LaY3Ti4O12 (space group Pm) by r2SCAN+U => average atomic basin volume of lanthanum from Bader analysis 17.1 Å³, average atomic basin volume of yttrium from Bader analysis 12.3 Å³, average atomic basin volume of titanium from Bader analysis 7.8 Å³, average atomic basin volume of oxygen from Bader analysis 12.7 Å³
cubic Ti₈CN₇ (space group Fm-3m, No. 225) by DFT (r2SCAN) => average atomic basin volume of titanium from Bader analysis 7.7 Å³, average atomic basin volume of carbon from Bader analysis 12.0 Å³, average atomic basin volume of nitrogen from Bader analysis 11.3 Å³
rhombohedral RbNiVO₄ (space group R-3, No. 148) by r2SCAN+U => average atomic basin volume of rubidium from Bader analysis 26.1 Å³, average atomic basin volume of nickel from Bader analysis 8.6 Å³, average atomic basin volume of vanadium from Bader analysis 7.4 Å³, average atomic basin volume of oxygen from Bader analysis 14.9 Å³
Mg6GaSi (space group Amm2) by DFT (r2SCAN) => average atomic basin volume of magnesium from Bader analysis 12.2 Å³, average atomic basin volume of gallium from Bader analysis 44.1 Å³, average atomic basin volume of silicon from Bader analysis 44.7 Å³
Mg4Pd7Pt (space group P-1) by DFT (r2SCAN) => average atomic basin volume of magnesium from Bader analysis 5.6 Å³, average atomic basin volume of palladium from Bader analysis 20.2 Å³, average atomic basin volume of platinum from Bader analysis 22.0 Å³
ScPt5 (space group Cmmm) by DFT (r2SCAN) => average atomic basin volume of scandium from Bader analysis 8.9 Å³, average atomic basin volume of platinum from Bader analysis 17.0 Å³
NaAgPb2I6 (space group R3) by r2SCAN+rVV10 => average atomic basin volume of sodium from Bader analysis 9.9 Å³, average atomic basin volume of silver from Bader analysis 21.1 Å³, average atomic basin volume of lead from Bader analysis 27.1 Å³, average atomic basin volume of iodine from Bader analysis 49.4 Å³
hexagonal LiMnO₄·3H₂O (space group P6₃mc, No. 186) by r2SCAN+rVV10 => average atomic basin volume of lithium from Bader analysis 2.9 Å³, average atomic basin volume of manganese from Bader analysis 7.1 Å³, average atomic basin volume of oxygen from Bader analysis 15.7 Å³, average atomic basin volume of hydrogen from Bader analysis 1.8 Å³
monoclinic Ca₂Al₅ (space group C2/m, No. 12) by DFT (r2SCAN) => average atomic basin volume of calcium from Bader analysis 14.9 Å³, average atomic basin volume of aluminum from Bader analysis 24.3 Å³
tetragonal MgAu₆Ge (space group I4/mmm, No. 139) by DFT (r2SCAN) => average atomic basin volume of magnesium from Bader analysis 5.7 Å³, average atomic basin volume of gold from Bader analysis 20.3 Å³, average atomic basin volume of germanium from Bader analysis 15.3 Å³
monoclinic Zr₂Nb₄C₃As₃ (space group C2/c, No. 15) by DFT (r2SCAN) => average atomic basin volume of zirconium from Bader analysis 12.3 Å³, average atomic basin volume of niobium from Bader analysis 12.9 Å³, average atomic basin volume of carbon from Bader analysis 13.0 Å³, average atomic basin volume of arsenic from Bader analysis 21.5 Å³
BiFeSe (space group P21/c) by DFT (r2SCAN) => average atomic basin volume of bismuth from Bader analysis 27.8 Å³, average atomic basin volume of iron from Bader analysis 12.9 Å³, average atomic basin volume of selenium from Bader analysis 25.3 Å³
orthorhombic Nd₂Co₃Ga₉ (space group Cmcm, No. 63) by DFT (r2SCAN) => average atomic basin volume of neodymium from Bader analysis 18.6 Å³, average atomic basin volume of cobalt from Bader analysis 14.5 Å³, average atomic basin volume of gallium from Bader analysis 15.9 Å³
orthorhombic Sc₆PdZn₅ (space group Cmmm, No. 65) by DFT (r2SCAN) => average atomic basin volume of scandium from Bader analysis 12.0 Å³, average atomic basin volume of palladium from Bader analysis 28.1 Å³, average atomic basin volume of zinc from Bader analysis 24.0 Å³
monoclinic NaMnTiS₄ (space group P2/m, No. 10) by DFT (r2SCAN) => average atomic basin volume of sodium from Bader analysis 9.8 Å³, average atomic basin volume of manganese from Bader analysis 9.8 Å³, average atomic basin volume of titanium from Bader analysis 8.8 Å³, average atomic basin volume of sulfur from Bader analysis 28.9 Å³
hexagonal Na₂OsO₄ (space group P-62m, No. 189) by DFT (r2SCAN) => average atomic basin volume of sodium from Bader analysis 8.0 Å³, average atomic basin volume of osmium from Bader analysis 10.8 Å³, average atomic basin volume of oxygen from Bader analysis 13.8 Å³